Crystal & Symmetry & Case & Theory & Remark & Result & observed \\
\hline
As2 Cs1 Cu3 K2 & No. 166 & - & TM & - & enthalpy of formation -0.27 eV/atom & - \\
Ga2 Se1 Te1 & No. 166 & shear strain of +4.5% between the [11-20] and [1-100] directions & PET-OMAD-S (machine-learned potential) & - & strain energy per atom 3.127 meV atom⁻¹; σ$_{shear}$ 1.000 GPa & - \\
Al3 Mo2 Ni1 & No. 166 & - & HSE06 hybrid DFT & - & calculated electronic band gap 0.00 eV & - \\
RbKCaH4 & I4mm & - & HSE06 hybrid DFT & - & cell volume per atom 20.6 Å³ per atom & - \\
Bi1 Mg4 N6 Nb1 & No. 8 & - & LAK & - & harmonic mean of the directional hole effective masses 2.356 m_e & - \\
Na2AgNbO4 & I-42m & - & DD-RSH-CAM & - & calculated minimum direct energy gap 5.809 eV & - \\
Bi2 Mg1 & No. 98 & - & DFT-LDA & - & incompressibility 33 GPa & - \\
Ga2S2Se & Imm2 & - & M06-SX & - & calculated minimum direct energy gap 2.128 eV & - \\
Hf1 S8 Sn2 Zr1 & No. 12 & - & MACE-MPA-0 (machine-learned potential) & - & enthalpy of formation -0.93 eV/atom & - \\
Ge1 Si2 & No. 141 & 1.5 GPa & r2SCAN meta-GGA & doubtful: two programs disagree under PBEsol & c-axis κ$_{lat}$ at 300 K 55.36 W/(m K) & - \\
Pd1 Sn1 Y1 & No. 189 & same cell size and shape as LaPdSn & r2SCAN meta-GGA & - & density of states within about 0.2 eV of the Fermi energy 0.405 states/eV per atom & - \\
F6 Mn1 Pb1 & No. 166 & - & PBEsol+DMFT & - & maximum long-time d-shell magnetic moment in the paramagnetic phase 2.941 Bohr magnetons; highest instantaneous on-site magnetic moment of the d electrons 3.095 Bohr magnetons & - \\
As2 Cd2 Ge2 P1 Sb1 & No. 5 & - & r2SCAN meta-GGA & - & enthalpy of formation -0.11 eV/atom & - \\
Ag1 Al1 F6 Tl2 & No. 225 & - & SevenNet-l3i5 (machine-learned potential) & without LO-TO splitting & highest-frequency Γ mode without LO–TO splitting 524 cm⁻¹ & - \\
Pd3 Si2 & No. 166 & biaxial ε$_∥$ = +1.2%, (0001) plane & r2SCAN meta-GGA & - & relative change in the (0001) interplanar spacing -0.910 % & - \\
KNa2PO3S & Cm & -1.5% biaxial strain in the (001) plane & DFT (PBEsol) & - & cell volume per atom 16.1 Å³ per atom & - \\
Bi1 In4 Sb3 & No. 215 & under biaxial strain of +4.5% in the (001) plane, other dimensions fixed & r2SCAN meta-GGA & - & lowest optical phonon frequency at Γ (imaginary shown as negative) 39.11 cm⁻¹ & - \\
PbSi3O8 & P2/m & - & r2SCAN meta-GGA & - & average Pb-site bond length (6 nearest neighbors) 2.112 Å & - \\
Au1 Ru1 Zn2 & No. 123 & - & vdW-DF3-opt1 & - & density of states within about 0.2 eV of the Fermi energy 0.396 states/eV per atom; average Fermi velocity 5.170 10⁵ m/s & - \\
SO3 & P21/c & +4.5% shear strain between [001] and [010] & BEEF-vdW & - & strain energy per atom 0.570 meV atom⁻¹; σ$_{shear}$ 0.281 GPa & - \\
F6 Ge4 S1 & No. 146 & 3 GPa & HSE06+D3(BJ) & - & calculated minimum direct energy gap 4.040 eV & - \\
Ir1 Ru1 & No. 51 & - & HSE06 hybrid DFT & - & density of states within about 0.4 eV of the Fermi energy 0.715 states/eV per atom & - \\
Cu1 Pd1 Sc2 & No. 123 & - & r2SCAN meta-GGA & - & ρ$_{0λ}$ within the basal plane 7.847 10⁻¹⁶ Ω m²; out-of-plane (c-axis) ρλ product 9.611 10⁻¹⁶ Ω m² & - \\
Ag1 Br2 Rb1 & No. 129 & same cell size and shape as CsAgBr$_2$ & r2SCAN+D3(BJ)-ATM & - & calculated electronic band gap 2.21 eV & - \\
stannite Cu2ZnSiTe4 & I-42m & - & r2SCAN meta-GGA & - & a-axis lattice constant 5.978 Å; c lattice constant 11.90 Å; density ρ 5.708 g/cm^3; ⟨d$_{NN}$⟩ 2.570 Å; shortest Te–X distance (X in the first shell) 2.555 Å; distance from tellurium to the furthest atom in its first coordination sphere 2.672 Å & a = 5.98, c = 11.78 Å (tetragonal), density = 5.77 g/cm³ (stannite, 300 K, X-ray) \\
Al5 B1 Hf3 & No. 155 & - & r2SCAN meta-GGA & - & density of states within about 0.4 eV of the Fermi energy 0.358 states/eV per atom; ω$_{max}$(Γ) of the simulation cell 476.9 cm⁻¹ & - \\
Cu1 Pt2 W1 & No. 123 & biaxial ε$_∥$ = +0.75%, (100) plane & EAM (force field) & - & lowest optical phonon frequency at Γ (imaginary shown as negative) 68.47 cm⁻¹ & - \\
Al2 Mo1 Nb4 W5 & No. 8 & - & r2SCAN meta-GGA & - & cell volume per atom 16.3 Å³ per atom & - \\
Zr3PtPd2Al3 & P-62m & - & HSE06 hybrid DFT & doubtful: it includes the strain energy of another functional's geometry & enthalpy of formation -0.98 eV/atom & - \\
HfZr3Ni2 & P4mm & - & r2SCAN+rVV10 & - & cell volume per atom 18.1 Å³ per atom & - \\
S5 Se3 Sn3 Zr1 & No. 160 & - & HSE06 hybrid DFT & - & a-axis lattice constant 7.491 Å; c lattice constant 18.54 Å; density ρ 4.670 g/cm^3; ⟨d$_{NN}$⟩ 2.588 Å & - \\
As1 Ga4 In2 N1 P4 & No. 1 & biaxial ε$_∥$ = -1%, (100) plane & DFT (PBEsol) & - & calculated minimum direct energy gap 0.283 eV & - \\